Simulation summary

We ran harmonic transition-state theory on r2SCAN+rVV10//rev-vdW-DF2 on the reaction TiCpCl3* → Ti(cyclo[CCHCHCHCH])Cl3* + H* on Al-terminated γ-TiAl(110) precovered with 7.3 Cl per nm² (1.37 nm² surface supercell) (remark: the same calculation in rev-vdW-DF2 missed its lab check on clean surfaces' barriers; the surface itself rearranges; the energy of spin polarization is rev-vdW-DF2's; the layer rearranges into a lower form than its reference; counts from the reactant's rearranged layer; the top may be too high, as its layer is in a higher form than the reactant's; the search may have missed a lower arrangement of the layer; may include a further rebuilding of the surface; the layer is metastable; the slab's lower magnetic state isn't used; may be too fast, as any rise to the separated fragments isn't counted) and found that its decadic logarithm of the forward rate coefficient in s⁻¹ at 200 °C is 0.3, its decadic logarithm of the forward rate coefficient in s⁻¹ at 300 °C is 2.4 and its decadic logarithm of the forward rate coefficient in s⁻¹ at 400 °C is 3.9. When C on O's site next to interstitial Cu in alpha-Al2O3 in R-3c (charge 0, spin 1/2, about C1 symmetry, nucleus: C with 4 Al at 1.90 to 1.99 Å and 1 Cu at 1.91 Å, part of the defect, 1.91 Å from the atom with the most spin) is calculated with DD-PBE0 on HSE06 geometries, the A_iso(¹³C) is 12.1 MHz, the dipolar part of the ¹³C hyperfine interaction, (A∥ − A_iso)/2 is 31.8 MHz and the atomic spin population (Voronoi partitioning) is 0.317 electrons. When an additional tungsten atom in the amorphous GeS2 matrix (total cell charge +3, mean over cells of the lowest-energy site) is calculated with r2SCAN meta-GGA (remark: a learned potential made the glass; charge or spin leaves the guest in some cells; the guest binds to a flaw of the glass in some cells), the Bader charge on the W atom is 1.77 e and the net spin moment is 1 μB. We ran DD-PBE0 on HSE06 geometries on Os on Zr's site in monoclinic ZrO2 in P21/c (charge -1, spin 1/2, about C1 symmetry, nucleus: O with 1 Os at 2.01 Å and 2 Zr at 2.01 to 2.15 Å, 2.01 Å from the atom with the most spin) and found that its Fermi contact hyperfine coupling a_iso of ¹⁷O is -2.98 MHz, its ¹⁷O anisotropic hfi parameter (A∥ − a)/2 is -6.29 MHz, its ¹⁷O CQ is -3.24 MHz and its atomic spin population (Voronoi partitioning) is 0.044 electrons. When NH3-assisted aqueous H2O2 oxidation of Si-H in the Si(SiH3)2(OH)-H model cluster of silicon (3 more explicit waters, c(etchant) = 1 mol/L, etchant preassembled, oxidation in multiple steps) is calculated with ωB97M-V/C-PCM//B3LYP-D4 (remark: this method missed its lab check), the overall free-energy barrier ΔG‡ (25 °C, largest climb from the reactants or any earlier minimum) is 104.1 kJ/mol and the log10 of the per-bond transition state theory rate in s⁻¹ at 25 °C with 1 M preformed etchant complex is -5.4. When the Si_Hf-Ti_Hf associate in ferroelectric orthorhombic HfO2 (charge-state-specific ground-state geometry) is calculated with HSE06 hybrid DFT (remark: the supercell may bias an open shell's anisotropy; not checked against measurements), the sensitivity of the defect formation energy to biaxial tensile strain in the (001) plane, charge state -1, electron chemical potential at the VBM is 28 meV/% and the slope of defect formation energy vs. tensile strain, uniaxial stress along [100], charge -1, Fermi level at the valence band edge is -72 meV/%. When a surface Ti atom (bonded to 5 N, and to B of the adsorbate; level with the adsorbate-free surface's top heavy atom) beside the adsorbed product of the step B2H6 → H* + B2H5* (B2H6 dissociates at its B-H bond) on bare TiN(100) surface (surface concentration Γ = 0.86 nm⁻²) is calculated with r2SCAN ΔSCF on r2SCAN+rVV10 geometries (remark: its lab check passed, but had no case like this; the product may have lower forms), the ΔBE(Ti 2p3/2) vs. the substrate peak is 0.16 eV, the Ti 2p3/2 XPS shift due to initial-state effects, measured from the substrate's own peak is 0.07 eV and the screening component of the substrate-referenced titanium 2p3/2 binding-energy shift is 0.09 eV. We ran HISS on Au on Si's site with added H near the interface of SiO2 on Si0.75Ge0.25(001) strained to Si (3.6 Å into the Si0.75Ge0.25 from interface 1) (remark: one site in one model; shallow levels aren't counted) and found that its thermodynamically stable charge state for EF at the Si0.75Ge0.25 valence band maximum is 0.00 e and its charge state with the lowest formation energy for EF at the CBM of Si0.75Ge0.25 is -2 e.